Compound & Symmetry & Case & observed & Functional & Remark & Result \\
\hline
BaSr2NbSn2O9 & P3m1 & - & - & r²SCAN & - & formation energy from the elements -2.6 eV/atom \\
Y-Cu-Ag-Zn compound YCu2Ag2Zn2 & No. 44 & - & - & AM05 & doubtful: it includes the strain energy of another functional's geometry & ΔH_mix relative to YCu4Zn2 (I4/mmm) and YAg4Zn2 (I4/mmm) 25.28 meV/atom \\
Ni2GaSi & P63/mmc & - & - & HSE & - & density of states within about 0.2 eV of the Fermi energy 0.233 states/eV per atom \\
cobalt aluminum germanide (Co2AlGe) & No. 123 & - & - & r²SCAN & - & magnetic moment 0.3 μB/atom \\
GaAsO3 & No. 160 & - & - & r²SCAN & - & calculated bandgap energy 3.4 eV \\
2H-YCuO2 & - & +0.5% isotropic strain within the (0001) plane & unstrained YCuO2 (phase not stated): optical gap 3.5 eV & DD-PBE0 & - & calculated bandgap energy 4.4 eV \\
Pb4Hg2Se5Te & No. 164 & - & - & HSE & doubtful: it includes the strain energy of another functional's geometry & formation energy from the elements -0.4 eV/atom \\
titanium molybdenum germanide (TiMoGe4) & No. 12 & - & - & r²SCAN & - & average nearest-neighbor distance at the 10-coordinate Ti site 2.753 angstrom \\
In7PAs6 & No. 160 & external pressure of 2 GPa & - & HISS+SOC & - & calculated bandgap energy 1.0 eV \\
Zr-Os-Sn compound ZrOsSn & No. 189 & - & - & r²SCAN & - & theoretical density 11.45 g/cc; average distance from each atom to its closest neighbor 2.756 angstrom; a 6.808 angstrom; unit-cell parameter c 4.336 angstrom; average nearest-neighbor distance at the 9-coordinate Sn site 2.850 angstrom \\
Y-Zn-Al compound YZn3Al4 & No. 123 & - & - & HSE & - & density of states within about 0.2 eV of the Fermi energy 0.146 states/eV per atom \\
Ag-Zn compound Ag2Zn & No. 69 & - & - & optB86b-vdW & - & density of states within about 0.2 eV of the Fermi energy 0.270 states/eV per atom; mean carrier speed at the Fermi energy 11.50 10⁵ m/s \\